DFT results

Compound, Case, Method, Remark, E − E(bulk P42/mnm rutile + free H2O) at 0 K [meV per cation], "E_rel of the parent bulk (ref. bulk rutile, P42/mnm) [meV per cation]"
"substrate-free brookite-type TiO2 film ((210) orientation, 4 cation layers)", "indexed on a 9.2 × 5.4 × 5.1 Å cell, with 7 H2O taken up on each face per 73 Å² cell", PBEsol on r2SCAN+rVV10 geometries, not checked against measurements; these methods wrongly put other TiO2 phases below rutile, -236.2, -41.9